Computed values

formula & space group & method & average volume per atom [Å³/atom] \\
\hline
Hf2O12Y4Zr & P1, no. 1 & PBEsol & 13 \\